DFT results

Si0.5Ge0.5(100)-(2×1), with one Cl on each dimer atom, etch step (*Si)GeCl3 → *SiCl + GeCl2(g) (GeCl2 leaving; once the site has reacted with 2 HCl), at the Ge that starts bonded to Cl at 2.15, Cl at 2.15, Cl at 2.15 and Si at 2.43 Å, whose 2.15 Å bond breaks, whose 2.43 Å bond breaks, 1.22 nm² cell by transition-state theory on rev-vdW-DF2//r2SCAN+rVV10 (remark: r2SCAN+rVV10 missed its lab check on barriers; includes the strain of a crowded layer; one random arrangement of the alloy) -> log10 of the rate constant of crossing the barrier in s⁻¹ (25 °C) 2.2, log10 of the rate constant of crossing the barrier in s⁻¹ (250 °C) 6.8, log10 of the rate constant of crossing the barrier in s⁻¹ (600 °C) 9.2
α-cristobalite SiO<sub>2</sub>(101) with a single-silanol density of 4.9 nm⁻², reaction O-Si(SiCl3)Cl2* + glycol → O-Si(SiCl3)Cl(OCH2CH2OH)* + HCl (co-reactant's ligand exchange; following O-H* + Si2Cl6 → O-Si(SiCl3)Cl2* + HCl; the grafted Si is bonded to one O of the surface; SiCl3 = trichlorosilyl), calculated in a cell of 1.63 square nanometers by transition-state theory on HSE06-D3(BJ)//r2SCAN+rVV10 (remark: r2SCAN+rVV10 missed its lab check on barriers; a higher saddle may lie on the way) -> log10 of the rate constant of crossing the barrier in s⁻¹ (from the adsorbed state, 300 °C) 7.3, log10 of the rate constant of crossing the barrier in s⁻¹ (from the adsorbed state, 400 °C) 8.1
Si(111), with one OH on each top Si atom, reaction O-H* + HfCl4 → O-HfCl3* + HCl (first ligand exchange), 1.15 nm² cell by transition-state theory on ωB97M-V//r2SCAN+rVV10 (remark: r2SCAN+rVV10 missed its lab check on barriers) -> log10 of the rate constant of crossing the barrier in s⁻¹ (from the adsorbed state, 100 °C) 8.1, log10 of the rate constant of crossing the barrier in s⁻¹ (from the adsorbed state, 200 °C) 8.9, log10 of the rate constant of crossing the barrier in s⁻¹ (from the adsorbed state, 300 °C) 9.5, log10 of the rate constant of crossing the barrier in s⁻¹ (from the adsorbed state, 400 °C) 9.9
β-Si<sub>3</sub>N<sub>4</sub> (0001) slab, Si-H coverage 6.0 nm⁻² and NH coverage 6.0 nm⁻², etch step (*N)2(*NH)SiH + HF(g) + HF(g) → (*N)2(*NH)SiF + HF(g) + H2(g) (HF replacing H, with a second HF as the proton's relay), computational cell spanning 1.50 nm² in the surface plane by transition-state theory on HSE06-D3(BJ)//r2SCAN+rVV10 with a ωB97M-V cluster correction (remark: r2SCAN+rVV10 missed its lab check on barriers) -> log10 of the rate constant of crossing the barrier in s⁻¹ (from the adsorbed state, 25 °C) -16.5, log10 of the rate constant of crossing the barrier in s⁻¹ (from the adsorbed state, 250 °C) -4.3, log10 of the rate constant of crossing the barrier in s⁻¹ (from the adsorbed state, 600 °C) 2.2